* a Si vacancy with added 2 H near the interface of Si4O5N2 on Si(001), 3.4 Å into the Si from interface 1: r2SCAN meta-GGA (remark: one site in one model; a nearby site is lower; a lower state of another sort isn't counted; not checked against measurements) binding energy (positive if bound) relative to 2 separate atoms of interstitial H 5.5 Å into the Si (Fermi level at the CBM of Si) 4.43 eV